Calculated properties

| Compound | System | Theory | Remark | Result |
|---|---|---|---|---|
| pristine (111) facet of Pt | ordered monolayer of the alkyne C10H18 (R-C≡CH → RCC* + ½ H2, R = octyl) | optB88-vdW on rev-vdW-DF2 geometries | this kind of calculation missed its lab check | molecular areal density of lowest energy per molecule (candidates 3.75, 4.28 and 5) 3.75 molecules/nm² |
| reaction Al(Me-amd)I* → AlI* + Me-amd* on Al-terminated Ni2Al3(10-11) | Me-amd: N,N'-dimethylacetamidinate | r2SCAN+rVV10//rev-vdW-DF2 | the same calculation in rev-vdW-DF2 missed its lab check | barrier height from the adsorbed reactant to the transition state 0.84 eV |